First-principles data

With DFT-HSE06, we obtain for a (110) slab of Pd2AuBi (thickness ~9 Å, Cu replacing the outermost Au atoms) a computed band gap E_g of 0.00 eV. With HISS, we obtain for Ca3Mg4Y2 (space group P-3m1) a computed band gap E_g of 0.00 eV. With DFT-HSE06, we obtain for a (11-20) slab of trigonal GaAl3AsSb3 (space group P3m1) (10.7 Å slab) a computed band gap E_g of 1.61 eV. With HSE12, we obtain for a (110) slab of tetragonal La2ZnIn (space group P4/mmm) (10.6 Å slab) a computed band gap E_g of 0.00 eV.